Computed values

zirconium selenide (ZrSe2) (R-3m), (0001)-plane biaxial strain: +1.5%, cell clamped out of plane
functional: r2SCAN+D3(BJ)
energy relative to the unstrained cell: 4.838 meV/atom
mean in-plane stress, positive in tension: 1.967 GPa

MgLaScCd intermetallic (F-43m)
functional: DFT-r2SCAN
lowest optical phonon at the zone centre (negative if imaginary): 97.82 cm⁻¹

strontium calcium bromide (SrCaBr4) (Cmmm)
functional: GW (G0W0@r2SCAN)
calculated band gap: 7.36 eV

Mg6Pd2Cu intermetallic (P-3m1)
functional: HISS
calculated band gap: 0.00 eV

SnGe2SiS8 (P-4)
functional: DFT-r2SCAN
remark: doubtful
hole mass (harmonic mean over directions): 1.516 m_e

PdCuPO (P4/nmm)
functional: WC
calculated band gap: 0.00 eV

Y4Te3S4 (C2/m)
functional: DFT-r2SCAN
shortest distance from S to its first shell of neighbours: 2.684 Å
longest distance from S to its first shell of neighbours: 2.758 Å

Si2CGe (P-4m2), at p = 2.5 GPa
functional: MS-PBEl
density of states within about 0.2 eV of the Fermi level: 0.149 states/eV per atom

Sn2Se3S (Fmm2)
functional: DFT-PBEsol
lowest optical phonon at the zone centre (negative if imaginary): -69.67 cm⁻¹

K2Ca2IBr5 (P1)
functional: DFT-PBEsol
bulk modulus: 16 GPa

PdAu2In (F-43m)
functional: DFT-PBEsol
density of states within about 0.2 eV of the Fermi level: 0.323 states/eV per atom
mean Fermi velocity: 11.63 10⁵ m/s
energy relative to the P4/mmm structure: 32.21 meV/atom

GaIn2BP4 (Pm)
functional: DFT-HSE06
volume: 20.2 Å³ per atom